First-principles data

formula  space group  system  functional  result
ZrTiNbN3  C2/c  neutral Nb-on-Zr antisite, 36-atom cell, from the pure elements  PBEsol  defect formation energy 1.34 eV
MgFr2H4  I4/mmm  -  HSE06  calculated widest band gap in the vicinity of the Fermi level 3.702 eV; calculated E_gap (HOMO-LUMO) 3.702 eV